PBEsol+D3 predicts that a (110) slab of orthorhombic tridymite (silica) (C2221, orthorhombic) (4.4 Å thick) has an electron affinity (EA) of 2.3 eV. Measurements on SiO2 (amorphous) find an electron affinity of 0.9 eV (298 K).
LDA predicts that a (100)-oriented ordered Cd0.6Hg0.4Se surface (I-4m2, tetragonal) (8.7 Å thick) has an ionisation energy of 5.8 eV.
LDA gives C_P (site 1 of 4) in ordered AlP0.8As0.2 (R3m, rhombohedral) (1 in every 12 substituted) (remark: doubtful) a substitutional energy of 2.5 eV.
PBE+D3(BJ) predicts that ordered HfTe0.5Se1.5 (P-3m1, trigonal) has a cell parameter a of 7.505 angstrom, a unit-cell parameter c of 6.272 angstrom, a density of 7.832 g cm⁻³, a mean nearest-neighbour distance of 2.705 angstrom and a mean layer spacing of 6.272 angstrom.